## monoclinic RuInO4 in P21/c
r2SCAN meta-GGA results
shear modulus: 82 GPa
Young's modulus: 218 GPa

## monoclinic ZrSc2BaO6 in C2/m
r2SCAN meta-GGA results
shear modulus: 46 GPa
Young's modulus: 118 GPa

## CHA-type SiO2
r2SCAN+rVV10 results
shear modulus: 13 GPa
Young's modulus: 37 GPa
expt.: SiO2 (amorphous, fused quartz): shear modulus = 31 GPa (293 K); SiO2 (amorphous, fused silica): Young's modulus = 72 GPa (298 K)

## orthorhombic MnPbGeO4 in Pnma
r2SCAN+U+rVV10 results
shear modulus: 28 GPa
Young's modulus: 75 GPa

## cubic Ni2V4C in Fd-3m
r2SCAN meta-GGA results
shear modulus: 120 GPa
Young's modulus: 305 GPa

## tetragonal Zn4Mn4Ba3As4Te5 in P-4m2
r2SCAN+rVV10 results
shear modulus: 26 GPa
Young's modulus: 67 GPa

## rutile-type FeO2
r2SCAN meta-GGA results
shear modulus: 66 GPa
Young's modulus: 171 GPa

## trigonal RuCo2Mg3 in P-3m1
DFT (PBEsol) results
shear modulus: 38 GPa
Young's modulus: 102 GPa

## orthorhombic Tc2BiKO6 in Pmn21
r2SCAN+rVV10 results
shear modulus: 72 GPa
Young's modulus: 187 GPa

## hexagonal RhFeZn6O9 in P63/mmc
r2SCAN+U results
shear modulus: 51 GPa
Young's modulus: 138 GPa

## monoclinic TaFeO4 in Cm
r2SCAN meta-GGA results
shear modulus: 36 GPa
Young's modulus: 96 GPa

## cubic InHfCo2 in Fm-3m
r2SCAN meta-GGA results
shear modulus: 93 GPa
Young's modulus: 230 GPa

## hexagonal MoCoN2 in P63/mmc
r2SCAN meta-GGA results
shear modulus: 145 GPa
Young's modulus: 370 GPa

## tetragonal RuCrMnO6 in P42nm
r2SCAN+U results
shear modulus: 77 GPa
Young's modulus: 209 GPa

## rhombohedral CuLaO3 in R-3c
r2SCAN+U results
shear modulus: 70 GPa
Young's modulus: 185 GPa

## Li2AgF6 in P21/c
r2SCAN meta-GGA results
shear modulus: 14 GPa
Young's modulus: 37 GPa